Formula  Space group  Method  Result
Rb5Li6B11O22  C2  DFT (r2SCAN)  Rb 4p electron count per atom (filled states) 6.0; band center ε_4p − E_VBM of occupied Rb states -9.15 eV; B 2p electron count per atom (filled states) 1.1; band center ε_2p − E_VBM of occupied B states -4.89 eV; O 2p electron count per atom (filled states) 5.0; band center ε_2p − E_VBM of occupied O states -2.79 eV
tetragonal TlCm5Se8  I-4  r2SCAN+rVV10  Tl 6s electron count per atom (filled states) 1.9; band center ε_6s − E_VBM of occupied Tl states -4.01 eV; Tl 6p electron count per atom (filled states) 1.1; Cm 6d orbital occupancy per atom 1.9; Cm 5f orbital occupancy per atom 7.1; centre of the filled Cm 5f band with respect to the valence band maximum -3.35 eV
tetragonal F7Hg2KRb2  I4/mmm  DFT (r2SCAN)  Rb 4p electron count per atom (filled states) 6.0; band center ε_4p − E_VBM of occupied Rb states -9.10 eV; K 3p electron count per atom (filled states) 6.0; band center ε_3p − E_VBM of occupied K states -12.01 eV; Hg 5d electron count per atom (filled states) 9.9; band center ε_5d − E_VBM of occupied Hg states -4.36 eV
trigonal CdCl6IrK  P312  r2SCAN+rVV10  K 3p electron count per atom (filled states) 6.0; band center ε_3p − E_VBM of occupied K states -12.61 eV; Cd 4d electron count per atom (filled states) 10; band center ε_4d − E_VBM of occupied Cd states -7.67 eV; Ir 5d electron count per atom (filled states) 7.4; band center ε_5d − E_VBM of occupied Ir states -2.12 eV
tetragonal P2TaTi2  P4/mbm  DFT (r2SCAN)  Ti 3d electron count per atom (filled states) 3.0; titanium 3d band centre (filled states only, Fermi level at zero) -2.57 eV; Ta 5d electron count per atom (filled states) 4.3; tantalum 5d band centre (filled states only, Fermi level at zero) -2.73 eV; P 3p electron count per atom (filled states) 3.7; phosphorus 3p band centre (filled states only, Fermi level at zero) -4.99 eV
rhombohedral Ac3BiO14Sn4  R-3m  DFT (r2SCAN)  Ac 5f electron count per atom (filled states) 0.4; band center ε_5f − E_VBM of occupied Ac states -2.05 eV; Sn 5s electron count per atom (filled states) 0.7; band center ε_5s − E_VBM of occupied Sn states -5.86 eV; Sn 5p electron count per atom (filled states) 0.9; band center ε_5p − E_VBM of occupied Sn states -3.22 eV
tetragonal BiCuPd6  P4/mmm  DFT (r2SCAN)  Bi 6p electron count per atom (filled states) 2.9; bismuth 6p band centre (filled states only, Fermi level at zero) -4.48 eV
triclinic Nb2Rh2Ta7  P-1  DFT (r2SCAN)  Ta 5d electron count per atom (filled states) 4.0; tantalum 5d band centre (filled states only, Fermi level at zero) -2.19 eV; Nb 4d electron count per atom (filled states) 4.4; niobium 4d band centre (filled states only, Fermi level at zero) -2.03 eV; Rh 4d electron count per atom (filled states) 8.1; rhodium 4d band centre (filled states only, Fermi level at zero) -3.37 eV
tetragonal Al2CoNi  P4/mmm  DFT (r2SCAN)  Co 3d electron count per atom (filled states) 8.1; cobalt 3d band centre (filled states only, Fermi level at zero) -1.96 eV; Ni 3d electron count per atom (filled states) 8.9; nickel 3d band centre (filled states only, Fermi level at zero) -2.42 eV; Al 3p electron count per atom (filled states) 2.4; aluminum 3p band centre (filled states only, Fermi level at zero) -4.45 eV
Ba3GaGe3  Imm2  DFT (r2SCAN)  Ge 4s electron count per atom (filled states) 1.5; germanium 4s band centre (filled states only, Fermi level at zero) -8.44 eV; Ge 4p electron count per atom (filled states) 3.5; germanium 4p band centre (filled states only, Fermi level at zero) -2.40 eV
orthorhombic AgAsLa2  Cmcm  r2SCAN+rVV10  As 4s electron count per atom (filled states) 1.4; arsenic 4s band centre (filled states only, Fermi level at zero) -10.45 eV; As 4p electron count per atom (filled states) 3.6; arsenic 4p band centre (filled states only, Fermi level at zero) -2.56 eV
half-Heusler AsMnNi  -  DFT (r2SCAN)  Mn 3d electron count per atom (filled states) 5.6; manganese 3d band centre (filled states only, Fermi level at zero) -2.89 eV; Ni 3d electron count per atom (filled states) 8.9; nickel 3d band centre (filled states only, Fermi level at zero) -2.34 eV; As 4s electron count per atom (filled states) 1.7; arsenic 4s band centre (filled states only, Fermi level at zero) -11.90 eV
cubic CaZn2  Fd-3m  DFT (r2SCAN)  Zn 3d electron count per atom (filled states) 10; zinc 3d band centre (filled states only, Fermi level at zero) -7.30 eV
rhombohedral Au17Sr2  R-3m  DFT (r2SCAN)  Au 5d electron count per atom (filled states) 9.8; gold 5d band centre (filled states only, Fermi level at zero) -4.38 eV
tetragonal Co2IrRh9  P4/mmm  DFT (r2SCAN)  Co 3d electron count per atom (filled states) 7.5; cobalt 3d band centre (filled states only, Fermi level at zero) -2.88 eV; Rh 4d electron count per atom (filled states) 8.2; rhodium 4d band centre (filled states only, Fermi level at zero) -3.07 eV; Ir 5d electron count per atom (filled states) 7.8; iridium 5d band centre (filled states only, Fermi level at zero) -3.64 eV
K2ZrI2Br4  C2/m  r2SCAN+rVV10  K 3p electron count per atom (filled states) 6.0; band center ε_3p − E_VBM of occupied K states -12.52 eV; Zr 4d electron count per atom (filled states) 2.5; I 5p electron count per atom (filled states) 5.4; band center ε_5p − E_VBM of occupied I states -0.94 eV; Br 4p electron count per atom (filled states) 5.5
triclinic C12H8AgF3N2O4S  P-1  r2SCAN+rVV10  N 2p electron count per atom (filled states) 3.6; band center ε_2p − E_VBM of occupied N states -4.91 eV; H 1s electron count per atom (filled states) 0.7; band center ε_1s − E_VBM of occupied H states -6.26 eV; S 3p electron count per atom (filled states) 1.4; band center ε_3p − E_VBM of occupied S states -6.89 eV
triclinic C11H14ClNO  P-1  r2SCAN+rVV10  C 2p electron count per atom (filled states) 2.8; band center ε_2p − E_VBM of occupied C states -4.40 eV; H 1s electron count per atom (filled states) 0.7; band center ε_1s − E_VBM of occupied H states -4.89 eV; O 2p electron count per atom (filled states) 4.7; band center ε_2p − E_VBM of occupied O states -2.40 eV
monoclinic Au6In2Sn  C2/m  DFT (r2SCAN)  Sn 5s electron count per atom (filled states) 1.7; tin 5s band centre (filled states only, Fermi level at zero) -7.28 eV; Sn 5p electron count per atom (filled states) 2.7; tin 5p band centre (filled states only, Fermi level at zero) -4.04 eV
rhombohedral GeLi3O8Rh3  R-3m  DFT (r2SCAN)  Rh 4d electron count per atom (filled states) 7.3; band center ε_4d − E_VBM of occupied Rh states -2.33 eV; Ge 4s electron count per atom (filled states) 0.7; band center ε_4s − E_VBM of occupied Ge states -8.16 eV; Ge 4p electron count per atom (filled states) 0.9; band center ε_4p − E_VBM of occupied Ge states -6.20 eV
orthorhombic Sr3Zn8  Immm  DFT (r2SCAN)  Zn 3d electron count per atom (filled states) 10; zinc 3d band centre (filled states only, Fermi level at zero) -7.38 eV
tetragonal Ca3In2  P4_2/mnm  DFT (r2SCAN)  In 5s electron count per atom (filled states) 1.5; indium 5s band centre (filled states only, Fermi level at zero) -5.28 eV; In 5p electron count per atom (filled states) 3.1; indium 5p band centre (filled states only, Fermi level at zero) -1.49 eV
Sr6Ga2N  P21/c  DFT (r2SCAN)  Ga 4s electron count per atom (filled states) 1.7; gallium 4s band centre (filled states only, Fermi level at zero) -5.50 eV; Ga 4p electron count per atom (filled states) 3.4; gallium 4p band centre (filled states only, Fermi level at zero) -0.78 eV; N 2p electron count per atom (filled states) 4.9; nitrogen 2p band centre (filled states only, Fermi level at zero) -2.08 eV
Ba11(CN2)2N6  P42/mnm  DFT (r2SCAN)  Ba 5p electron count per atom (filled states) 5.9; band center ε_5p − E_VBM of occupied Ba states -13.06 eV; C 2p electron count per atom (filled states) 2.0; band center ε_2p − E_VBM of occupied C states -6.94 eV; N 2p electron count per atom (filled states) 4.4; band center ε_2p − E_VBM of occupied N states -2.12 eV